Simulation summary

Within ωB97X-D3(BJ), gaseous FeF2(CO)3⁻ (doublet, anion of: tricarbonyldifluoroiron) (remark: a ground state's spin is unsure) is found to have a ∠(C–Fe–F)_max of 163 degrees and a F–Fe–F angle of 89 degrees.